[r2SCAN] Sn2SiSe3S in Cm, Cm order with 39% unlike pairs: density = 4.154 g/cm³, mean distance to the nearest neighbour = 2.362 Å, lattice constant a = 11.80 Å, lattice constant b = 7.785 Å, lattice constant c = 9.940 Å, β of the conventional cell = 110.6 °
[PBEsol] Nb2FeIr in P4/mmm: density = 12.15 g/cm³, mean distance to the nearest neighbour = 2.727 Å, lattice constant a = 3.999 Å, lattice constant c = 3.709 Å, mean distance from the Nb site to its 8 nearest neighbours = 2.727 Å
[r2SCAN] GaSbO4 in P2/c: density = 6.673 g/cm³, mean distance to the nearest neighbour = 1.959 Å, lattice constant a = 4.550 Å, lattice constant b = 5.558 Å, lattice constant c = 5.029 Å, β of the conventional cell = 90.69 ° [measured: GaSbO4 (tetragonal, P42/mnm): density = 6.54 g/cm³ (powder, experimental density)]
[PBEsol] Na9PTe3 in Pm-3m: density = 2.796 g/cm³, mean distance to the nearest neighbour = 2.945 Å, lattice constant a = 7.170 Å, mean distance from the P site to its 8 nearest neighbours = 2.802 Å
[r2SCAN] BaTa4C6 in P4/mmm: density = 9.299 g/cm³, mean distance to the nearest neighbour = 2.188 Å, lattice constant a = 4.276 Å, lattice constant c = 9.112 Å, mean distance from the C site to its first shell of neighbours = 2.142 Å
[HSE06] YIn3Ge4O14 in R-3m: density = 6.748 g/cm³, mean distance to the nearest neighbour = 1.944 Å, lattice constant a = 6.880 Å, lattice constant c = 17.07 Å, mean distance from the Y site to its 2 nearest neighbours = 2.217 Å
[HSE06] MgGa2SnN4 in Amm2: density = 5.577 g/cm³, mean distance to the nearest neighbour = 1.971 Å
[r2SCAN] Pd3Sn in P63/mmc: density = 11.30 g/cm³, mean distance to the nearest neighbour = 2.821 Å, lattice constant a = 5.691 Å, lattice constant c = 4.588 Å, mean distance from the Pd site to its 12 nearest neighbours = 2.833 Å
[PBEsol] La2CdO4 in Cmce: density = 6.804 g/cm³, mean distance to the nearest neighbour = 2.213 Å, lattice constant a = 5.872 Å, lattice constant b = 12.47 Å, lattice constant c = 6.057 Å, mean distance from the Cd site to its 4 nearest neighbours = 2.204 Å
[PBEsol] AgCdSbSe2 in P21/m (remark: doubtful): density = 7.011 g/cm³, lattice constant a = 5.927 Å
[PBEsol] Na2SnF6 in P-31m: density = 3.733 g/cm³, mean distance to the nearest neighbour = 2.059 Å, lattice constant a = 5.491 Å, lattice constant c = 4.746 Å, mean distance from the Sn site to its 6 nearest neighbours = 1.992 Å [measured: Na2SnF6 (tetragonal): density = 3.64 g/cm³]
[r2SCAN] Zr4Pt2NiPd in P1, P1 ordered phase, 67% dissimilar pairs: density = 10.33 g/cm³, mean distance to the nearest neighbour = 2.736 Å, lattice constant a = 6.906 Å, lattice constant b = 7.692 Å, lattice constant c = 9.387 Å
[PBEsol] EuPtAs2 in Cmcm: density = 9.954 g/cm³, mean distance to the nearest neighbour = 2.627 Å, lattice constant a = 4.340 Å, lattice constant b = 16.38 Å, lattice constant c = 4.664 Å, mean distance from the Eu site to its 15 nearest neighbours = 3.336 Å
[r2SCAN] Ru3AgCu4 in Cm: density = 10.46 g/cm³, mean distance to the nearest neighbour = 2.520 Å, lattice constant a = 17.54 Å, lattice constant b = 2.637 Å, lattice constant c = 4.578 Å, β of the conventional cell = 94.01 °
[r2SCAN] Pb2ZnWO6 in Fm-3m: density = 9.818 g/cm³, mean distance to the nearest neighbour = 2.122 Å, lattice constant a = 8.010 Å, mean distance from the Pb site to its 12 nearest neighbours = 2.833 Å
[r2SCAN] AlGaN2 in P3m1: density = 4.743 g/cm³, mean distance to the nearest neighbour = 1.906 Å, lattice constant a = 3.145 Å, lattice constant c = 5.097 Å, mean distance from the Ga site to its first shell of neighbours = 1.934 Å